DFT results

With LDA, we obtain for CaMoS4 in I41/a an E_form of -1.0 eV/atom.
With r²SCAN+rVV10, we obtain for SnPtSe4 in Imma an E_form of -0.4 eV/atom.
Calculations on SrCdSi (strontium cadmium silicide) in I4̄m2, tetragonal with r²SCAN+D3(BJ) yield an E_form of -0.4 eV/atom.
With PET-OMat-S (machine-learned potential), we obtain for GaAl₅P₅Sb in P3m1, trigonal an E_form of -0.5 eV/atom.
With HSE06, we obtain for ordered BeZn₁.₅Cd₀.₅Se₂Te in P1, triclinic an E_form of -0.7 eV/atom.
With PET-MAD-S 1.6 (machine-learned potential), we obtain for calcium carbodiimide (CaCN₂) in R3̄m, rhombohedral an E_form of -1.1 eV/atom. In experiments on it, the formation enthalpy is -352 kJ/mol (298 K).
With PBEsol, we obtain for Ga₄AlInN₄SbP in Cm, monoclinic an E_form of -0.2 eV/atom.
Calculations on the Y-Au-Zn compound Y₃AuZn₂ in P3̄m1, trigonal with PET-OMAD-S (machine-learned potential) yield an E_form of -0.5 eV/atom.
Calculations on Hg₂MgZn₃S₆ (mercury magnesium zinc sulfide) in Cm, monoclinic with r2SCAN yield an E_form of -0.8 eV/atom.
Calculations on LiFeF₆ (lithium iron fluoride) in R3̄, rhombohedral with LDA yield an E_form of -2.4 eV/atom.
Calculations on the Ru-Au-Al compound Ru₂AuAl₃ in Cmmm, orthorhombic with HSE06 yield an E_form of -0.8 eV/atom.
Calculations on ScInCO in R-3m with HSE06 yield an E_form of -1.2 eV/atom.
With PBEsol, we obtain for the Sr-Ir-Rh compound Sr₂Ir₃Rh in R3̄m, rhombohedral an E_form of -0.2 eV/atom.
With r²SCAN+rVV10, we obtain for RbKAgP in P21/m an E_form of -0.4 eV/atom.
With r2SCAN, we obtain for ordered Sc₀.₅Al₀.₅N in P2/m, monoclinic an E_form of -1.7 eV/atom.
Calculations on the W-Al-Ni compound W₂AlNi in Pmm2, orthorhombic with HSE06 yield an E_form of 0.2 eV/atom.
With PET-OMat-S+D3(BJ) (machine-learned potential), we obtain for SrCu₂GeS₃Se in P1, triclinic an E_form of -0.8 eV/atom.
With PBEsol, we obtain for the Mn-Fe-Ni compound Mn₂Fe₂Ni in I4mm, tetragonal (remark: doubtful) an E_form of 0.0 eV/atom.
With LDA, we obtain for Ta₄CO₃ in Pm3̄m, cubic (remark: doubtful: it includes the strain energy of another functional's geometry) an E_form of -1.2 eV/atom.
With PET-MAD-S 1.6 (machine-learned potential), we obtain for SnPo in F4̄3m, cubic an E_form of 0.1 eV/atom.
With r2SCAN, we obtain for the Hf-Ta-In compound HfTaIn₄ in P4/mmm, tetragonal an E_form of -0.1 eV/atom.
Calculations on the Ti-In-Al compound Ti₃In₃Al₂ in P6̄2m, hexagonal with optB88-vdW (remark: doubtful: it includes the strain energy of another functional's geometry) yield an E_form of -0.2 eV/atom.
With r2SCAN, we obtain for YFe₂P₂ (yttrium iron phosphide) in I4/mmm, tetragonal an E_form of -0.9 eV/atom.
Calculations on Cs₅F₄Cl in C2/m, monoclinic with PET-MAD-S 1.6 (machine-learned potential) yield an E_form of -2.7 eV/atom.